Calculated properties

r²SCAN gives Cu3Se2 in R32 a lattice constant a of 6.262 Å, a lattice constant c of 7.424 Å, a density of 6.887 g/cm³, a mean distance to the nearest neighbour of 2.458 Å and a mean distance from Se to its 6 nearest neighbours of 2.483 Å. In experiments on Cu3Se2 (umangite, P-421m), the density is 6.59 g/cm³ (X-ray density).